Computed values

| Crystal | Case | Method | Result |
|---|---|---|---|
| 4H-silicon carbide | C-on-Si antisite paired with a native C interstitial, 4H polytype, charge -1, spin 1/2, on the quasi-cubic site of Si, about Cs symmetry, nucleus: C with 3 C at 1.43 to 1.58 Å, part of the defect, 1.43 Å from the atom with the most spin | DFT-HSE06 | isotropic HFCC for ¹³C -19.2 MHz; dipolar ¹³C hyperfine coupling constant T (A∥ = a_iso + 2T) -1.05 MHz; integrated spin magnetization in the atom's Voronoi volume -0.007 electrons; s-orbital spin population in the atom's PAW sphere -0.003 electrons; p-orbital spin population in the atom's PAW sphere -0.014 electrons |
| cubic diamond (carbon) | substitutional Ti, charge +1, spin 1/2, about C1 symmetry, nucleus: C with 4 C at 1.53 to 1.55 Å, 3.63 Å from the atom with the most spin | DD-PBE0 on HSE06 geometries | isotropic HFCC for ¹³C 4.87 MHz; dipolar ¹³C hyperfine coupling constant T (A∥ = a_iso + 2T) 2.29 MHz; integrated spin magnetization in the atom's Voronoi volume 0.015 electrons |